{"formula": "PmAl3", "sg": "P63/mmc", "xc": "r²SCAN with the coupling to phonons", "r2SCAN Sommerfeld coefficient [mJ/(mol K²)]": 4.10}
{"formula": "(310)-oriented orthorhombic AgZnInSe3 surface", "sg": "C2221, No. 20", "xc": "r²SCAN+rVV10", "ionization energy [eV]": 5.83}
{"formula": "orthorhombic YSc2Sb", "sg": "Cmcm, No. 63", "xc": "r²SCAN", "density ρ [g/cm3]": 4.87, "formation energy ΔE_cp relative to the most competing phases [meV/atom]": 15, "energy of cohesion [eV/atom]": 4.42, "DOS at the Fermi level [per eV per atom]": 0.56}
{"formula": "triclinic ordered CuIn0.5Al0.5SeS", "sg": "P1, No. 1", "xc": "HSE06", "Δn at 248 nm (HSE06 bands)": 0.173, "refractive index n at 248 nm from the HSE06 band structure": 2.95}
{"formula": "cubic ordered Mg0.75Zn0.25Te", "sg": "P-43m, No. 215", "xc": "r²SCAN+rVV10", "static k value": 8.0}
{"formula": "LN-type zinc metatitanate", "xc": "r²SCAN", "lattice thermal conductivity along the a axis at 300 K from the Boltzmann transport equation with r2SCAN [W/m-K]": 5.09, "lattice contribution to the thermal conductivity along b at 300 K (Boltzmann transport, r2SCAN meta-GGA) [W/m-K]": 5.09, "phonon thermal conductivity along the c axis at 300 K from r2SCAN Boltzmann transport calculations [W/m-K]": 5.63, "phonon mean free path at 50% cumulative lattice thermal conductivity at 300 K (BTE, r2SCAN) [nm]": 33.4, "isotopically pure average lattice thermal conductivity at 300 K (r2SCAN, BTE) [W/m-K]": 5.31, "four-phonon scattering fraction for heat-carrying modes at 300 K from the Boltzmann transport equation with r2SCAN [%]": 12.0}
{"formula": "tetragonal Ba3Nb2O7", "sg": "I4/mmm, No. 139", "xc": "r²SCAN", "atomic volume [Å3/atom]": 15.1}
{"formula": "triclinic Sr18Ni13O42", "sg": "P1, No. 1", "xc": "r²SCAN+U", "density ρ [g/cm3]": 5.40, "formation energy ΔE_cp relative to the most competing phases [meV/atom]": 22}
{"formula": "trigonal YZr2N3", "sg": "P-3m1, No. 164", "xc": "r²SCAN", "bulk elastic modulus [GPa]": 230}
{"formula": "wurtzite-derived Zn3MoN4", "xc": "an optimally tuned hybrid (PBE-based, with a spin-orbit correction)", "calculated direct–fundamental bandgap difference (optimally tuned hybrid functional) [eV]": 0.27}
{"formula": "(101)-oriented monoclinic ordered CdSnAs1.5P0.5 surface", "sg": "C2, No. 5", "xc": "r²SCAN", "specific surface energy [J/m2]": 0.61}
{"formula": "orthorhombic Fe5Ga3", "sg": "Cmmm, No. 65", "xc": "r²SCAN", "density ρ [g/cm3]": 7.98, "formation energy ΔE_cp relative to the most competing phases [meV/atom]": 27, "energy of cohesion [eV/atom]": 4.07, "DOS at the Fermi level [per eV per atom]": 0.36}